Simulation summary

Within rVV10, an atomically thin sheet of orthorhombic Ge$_{2}$SSe (Pmc2$_{1}$) (1 layer) is found to have a cleavage energy of 0.5 J/m2.

The (11$\bar{2}$0) face of h-magnesium oxide (P6$_{3}$/mmc) (8.8 Å film) was studied in DFT (PBEsol), where its calculated band gap equals 3.0 eV. As measured, bulk MgO (Fm-3m) has a band gap of 7.6 eV.